DFT results

formula & case & method & remark & surface-normal component of the infrared intensity per cell [km/mol] \\
\hline
hydroxylated α-cristobalite SiO2(101) (single silanols, 4.9 OH/nm²) & band of the bend of OH bonded to Si (the 2nd highest in wavenumber of 4 such; one mode per cell) at the reacting site after the step O-Ru(C5H5)* + HCOOH → O-Ru(O2CH)* + CpH (earlier: RuCp2 binds at O-H and loses Cp as CpH), cell area 1.6 nm² & rev-vdW-DF2 & not checked against measurements; the product may have lower forms & 20 \\
2×1-reconstructed (100) face of silicon with one hydrogen atom chemisorbed on every dimer atom & band of the rock of CH3 bonded to N (mixed with the antisymmetric deformation of CH3 bonded to N; the highest in wavenumber of 3 such; one mode per cell) at the reacting site after the step Si-H* + Mo(NtBu)2(NMe2)2 → Si-Mo(NtBu)2(NMe2)* + HNMe2, cell area 1.2 nm² & GGA-PBEsol & not checked against measurements; the product may have lower forms & 0.0 \\
β-Si3N4(0001) covered with OH (6.0 nm⁻²) and NH (6.0 nm⁻²) & band of the antisymmetric Si-C stretch of CH3 bonded to Si (mixed with the rock of CH3 bonded to Si; one mode per cell) at the reacting site after the step O-H* + SiMe3(NMe2) → O-SiMe3* + HNMe2, cell area 1.5 nm² & rev-vdW-DF2 & not checked against measurements; the product may have lower forms & 0.1 \\